Simulation summary

crystal  space group  method  remark  result  experimental value
PbCdSn2TeSe3  Pmm2  DFT (r2SCAN)  -  density 6.819 g/cm³; mean distance to the nearest neighbour 2.971 Å  -
CoAg5  Cmmm  DFT (r2SCAN)  not the ground state  density 10.02 g/cm³; mean distance to the nearest neighbour 2.806 Å; lattice constant a 3.912 Å; lattice constant b 12.32 Å; lattice constant c 4.117 Å; mean distance from the Co site to its 12 nearest neighbours 2.841 Å  -
Rb2PtF6 (rubidium hexafluoroplatinate(IV))  P-3m1  DFT (PBEsol)  -  density 5.447 g/cm³; mean distance to the nearest neighbour 2.178 Å; lattice constant a 5.940 Å; lattice constant c 4.788 Å; mean distance from the Rb site to its 12 nearest neighbours 2.987 Å  a = 5.96, c = 4.83 Å (trigonal)
In2Si4O11  P-1  HSE06+D3  -  density 3.405 g/cm³; mean distance to the nearest neighbour 1.674 Å; lattice constant a 5.362 Å; lattice constant b 5.365 Å; lattice constant c 10.02 Å; mean distance from the In site to its 5 nearest neighbours 2.056 Å  -
Sn2Pb2HgTe5  Cm  DFT (PBEsol)  -  density 7.942 g/cm³; mean distance to the nearest neighbour 3.095 Å; lattice constant a 14.73 Å; lattice constant b 4.448 Å; lattice constant c 10.82 Å; β of the conventional cell 118.5 °  -
Co7Ni3  C2/m  DFT (r2SCAN)  -  density 9.168 g/cm³; mean distance to the nearest neighbour 2.458 Å; lattice constant a 12.59 Å; lattice constant b 3.489 Å; lattice constant c 4.944 Å; β of the conventional cell 101.0 °  -
Ba2SbSiAs  P21/m  DFT (r2SCAN)  -  density 4.692 g/cm³; mean distance to the nearest neighbour 2.741 Å; lattice constant a 7.738 Å; lattice constant b 4.604 Å; lattice constant c 10.37 Å; β of the conventional cell 106.8 °  -
Ni5Sn  C2/m  DFT (r2SCAN)  -  density 9.602 g/cm³; mean distance to the nearest neighbour 2.510 Å; lattice constant a 4.421 Å; lattice constant b 7.752 Å; lattice constant c 4.387 Å; β of the conventional cell 108.5 °  -
CsS3F  R3m  DFT (PBEsol)  -  density 2.383 g/cm³; mean distance to the nearest neighbour 2.437 Å; lattice constant a 6.199 Å; lattice constant c 15.58 Å; mean distance from the F site to its 3 nearest neighbours 2.352 Å  -
Cr3Co  Pm-3n  DFT (r2SCAN)  -  density 8.049 g/cm³; mean distance to the nearest neighbour 2.295 Å; lattice constant a 4.459 Å; mean distance from the Co site to its 12 nearest neighbours 2.493 Å  -
WRu  Pmma  DFT (PBEsol)  -  density 16.27 g/cm³; mean distance to the nearest neighbour 2.673 Å; lattice constant a 4.389 Å; lattice constant b 2.808 Å; lattice constant c 4.718 Å; mean distance from the Ru site to its 12 nearest neighbours 2.743 Å  -
La4GePTe2  Cmmm  DFT (r2SCAN)  -  density 5.955 g/cm³; mean distance to the nearest neighbour 3.157 Å  -